{"formula": "amorphous HfO2 with 6.7 OH per nm²", "case": "surface Hf atom (bonded to 6 O, and to Cl of the adsorbate; 3.3 Å below the adsorbate-free surface's top heavy atom) beside intact adsorbed BCl3, coverage 0.84 per nm²", "xc": "PBEsol ΔSCF on r²SCAN+rVV10 geometries", "remark": "its lab check passed, but had no case like this; one small patch, and a learned potential made the glass; its calibration, in a metal, may not carry over; a bond of the surface opens; less sure for a transition metal in a compound", "Hf 4f7/2 core-electron binding energy (CEBE) from the adsorbate-free substrate's vacuum level on a scale anchored to one measured line [eV]": 20.53}